r2SCAN meta-GGA predicts that β-Ga₂O₃ (C2/m) containing Ce_Ga defects at 6.3×10²⁰ cm⁻³ (1.67% of all Ga sites) (ordered array of neutral impurities, 6 nearest-neighbor O, pure host's r2SCAN lattice, spin-orbit coupling neglected) (remark: the same calculation in HSE06 missed its lab check; dopant states pin the Fermi level, so the carrier count is an estimate) has a computed change in the band gap on doping (between the host-like band edges) of 0.073 eV. LAK on r2SCAN geometries gives an In atom (bonded to 6 O; 2.75 Å from the defect) at interstitial H (charge +1; as a hydroxyl; nearest metals Zn at 2.4 Å, Ga at 2.6 Å, Zn at 2.6 Å, Zn at 2.7 Å and In at 2.8 Å) in amorphous In-Ga-Zn-O (In:Ga:Zn = 5:1:6) (remark: such values missed their lab check, which had only other elements; a learned potential made the glass) a quadrupole coupling C_Q of ¹¹⁵In of 187 MHz. PBEsol on HSE06 geometries predicts that N on O's site next to W on Hf's site in HfZrO4 (Pc) (polar orthorhombic phase, Hf and Zr in alternate (001) planes, charge 0, spin 1/2, on the O site with 2 Hf and 1 Zr at a mean 2.11 Å, about C1 symmetry, nucleus: Zr with 7 O at 2.04 to 2.28 Å, 3.4 Å from the atom with the most spin) has a net spin on the atom (in its Voronoi cell) of 0.013 electrons. rev-vdW-DF2 gives the band of the twist of NH2 bonded to two Rh (2 modes per cell) at the reacting site after the step N2H4 → NH2* + NH2* (N2H4 dissociates at its N-N bond) on adsorbate-free Rh(111) (simulation cell of 1.0 nm²) (remark: such values missed their lab check in r2SCAN+rVV10; the product may have lower forms) a harmonic wavenumber (intensity-weighted mean) of 645 cm-1. optB88-vdW//rev-vdW-DF2 gives AlH(CH₃)F* → AlHF* + CH₃* on Al/Ru-terminated RuAl(110) (remark: this method puts whole depositions too far uphill) a reaction energy (each species adsorbed separately) of -0.05 eV. r2SCAN meta-GGA gives an O atom (bonded to 1 In and 2 Ga; 3.90 Å from the defect) at an O vacancy holding one H (charge +1; as H on metal; the missing O was bonded to 3 Ga; nearest metals Ga at 1.5 Å, Ga at 1.9 Å, Ga at 3.4 Å, Ga at 3.6 Å and Ga at 3.6 Å) in amorphous InGaO_x (In/Ga = 1/5) (remark: such values missed their lab check; a learned potential made the glass; includes a lasting rearrangement of the glass) a quadrupole coupling C_Q of ¹⁷O of 5.75 MHz and a field-gradient asymmetry η of 0.33. r2SCAN on r2SCAN+rVV10 geometries predicts that 2H-phase WSe₂ (P63/mmc) with 1.56% Br-for-Se substitution (dopant concentration 5.0×10²⁰ cm⁻³) (bulk layered structure, periodically repeated neutral impurities, r2SCAN+rVV10 lattice of the pure host, spin-orbit coupling not included) (remark: not checked against measurements; the mass is rough, as the band is strongly mixed) has a band velocity relative to the undoped band's (corrected for the array's band folding, at the Fermi surface) of 0.92. r2SCAN+rVV10 predicts that the etch step (*Si)GeH2(OH) + HF(g) + H2O(g) → *SiH + GeH2F(OH)(g) + H2O(g) (HF breaking the last Ge-Si back bond, with H2O as the proton's relay) on Si(111) with a monolayer of H (one on each outermost Si atom) (in-plane cell area of 1.15 nm²) (remark: its k-points omit Γ, so the gap may be too wide; the reference surface relaxed to a lower form) has a highest occupied level of the slab (before the step, relative to vacuum) of -5.31 eV, a lowest unoccupied level of the slab (before the step, relative to vacuum) of -3.88 eV, a highest occupied level of the slab (after the step, with any gaseous product gone, relative to vacuum) of -5.05 eV and a lowest unoccupied level of the slab (after the step, with any gaseous product gone, relative to vacuum) of -3.62 eV.